When a single V adatom on uncoated AlN(10-10) is calculated with GGA-PBEsol (remark: the same calculation in r2SCAN+rVV10 missed its lab check on metal adatoms), the adsorption energy from the free atom (negative if bound) is -3.604 eV.

When a single Ag adatom on Al(111) under 3% of biaxial compression is calculated with RPBE (remark: the same calculation in r2SCAN+rVV10 missed its lab check on metal adatoms), the adsorption energy from the free atom (negative if bound) is -1.629 eV.

When a lone Mn adatom on biaxially stretched single-layer WSe2 (1.5% tensile strain) is calculated with r2SCAN+rVV10 (remark: this method missed its lab check on metal adatoms), the adsorption energy from the free atom (negative if bound) is -0.587 eV.

We ran RPBE on a single W adatom on Ru(0001) with Cr in a quarter of its top layer (remark: the same calculation in r2SCAN+rVV10 missed its lab check on metal adatoms; the added element's arrangement is assumed) and found that its adsorption energy from the free atom (negative if bound) is -6.484 eV.

We ran rev-vdW-DF2 on an individual Cr adatom on the (2×1) reconstruction of Si(100) with all dimer atoms singly Cl-terminated (remark: the same calculation in r2SCAN+rVV10 missed its lab check on metal adatoms; the adatom is metastable, as it's lower once it enters or rearranges the surface) and found that its adsorption energy from the free atom (negative if bound) is -1.848 eV.

We ran RPBE on a single B adatom on the Pt(100) surface (remark: not checked against measurements) and found that its adsorption energy from the free atom (negative if bound) is -7.577 eV.

When a single Co adatom on Cu(111) with Ge in a quarter of its top layer is calculated with r2SCAN+rVV10 (remark: this method missed its lab check on metal adatoms; the added element's arrangement is assumed), the adsorption energy from the free atom (negative if bound) is -2.845 eV.

When a single Ge adatom on Pd(111) is calculated with GGA-PBEsol (remark: not checked against measurements), the adsorption energy from the free atom (negative if bound) is -5.775 eV.

We ran GGA-PBEsol on a single Cu adatom on Ta(110) with Cr in a quarter of its top layer (remark: the same calculation in r2SCAN+rVV10 missed its lab check on metal adatoms; the added element's arrangement is assumed) and found that its adsorption energy from the free atom (negative if bound) is -4.092 eV.

When the F adatom on single-layer 1T-HfS2 is calculated with HSE06+D3(BJ)//r2SCAN+rVV10 (remark: not checked against measurements; the program warned about an electronic state; may depend on the cell and k-mesh), the adsorption energy from the free atom (negative if bound) is -1.915 eV.

When a single Al adatom on the Nb(110) surface is calculated with r2SCAN+rVV10 (remark: this method missed its lab check on metal adatoms), the adsorption energy from the free atom (negative if bound) is -3.697 eV.

When a single Mn adatom on the Ag(110) surface is calculated with RPBE (remark: the same calculation in r2SCAN+rVV10 missed its lab check on metal adatoms), the adsorption energy from the free atom (negative if bound) is -1.929 eV.